compound, symmetry, case, functional, remark, result, expt.
KGaSiTe4, P4/nbm, -, hybrid DFT (HSE06), -, calculated minimum direct band gap 1.22 eV, -
GaBH4, F-43m, -, r2SCAN+rVV10, -, average volume per atom 10.7 Å^3/atom, -
TiTe3, P21/m, (100) facet, r2SCAN+D4, -, work function φ 4.54 eV, -
YHfRe3Os, P63mc, (20-23) facet, DFT (r2SCAN), -, surface energy γ 2.84 J/m^2, -
Mg6ZnAlSbTe7, Pm, start: r²SCAN, GW (G0W0@r2SCAN), -, calculated energy gap 3.13 eV, -
Cs8Hf2Zr2Ti11GeO35Te, P1, -, G0W0@r2SCAN (with r2SCAN's spin-orbit coupling added), -, calculated Eg^dir (G0W0+SOC) 4.46 eV; calculated offset of the smallest direct gap above the band gap in G0W0 with SOC 0.02 eV, -
Ag8Sb6O19, I23, -, DFT (r2SCAN), -, theoretical density 7.52 g/cm³; ΔE vs. competing phases 32 meV/atom; DOS(EF) 0.03 per eV per atom, -
Cu3PSe3S, Pmn21, -, hybrid DFT (HSE06), -, calculated energy gap 1.38 eV, -
Ti3Ru4Ge, Im-3m, -, DFT (r2SCAN), -, weighted surface energy of the Wulff shape 2.64 J/m^2; equilibrium morphology flatness 1; equilibrium crystal shape (ECS) elongation 1; sphericity (Wulff construction) 0.96; ΔEf (5 nm particle) -0.501 eV/atom, -
Ba3Sc10Ru8, P4/mmm, -, DFT (r2SCAN), the magnetic order is undecided, maximum local magnetic moment 0.08 μ_B; saturation magnetization 0.00 T; spin polarization ratio at the Fermi energy (absolute value) 8 %, -
NaReO4, I41/a, -, r2SCAN+rVV10, -, theoretical density 5.68 g/cm³; ΔE vs. competing phases -192 meV/atom; cohesive energy of the solid 5.42 eV/atom, density = 5.39 g/cm³ (298 K)
Zr28Ti8In8Pb5SnC20Bi6Te, Cm, -, DFT (PBEsol), -, net magnetic moment μ 0.00 Bohr magnetons per atom, -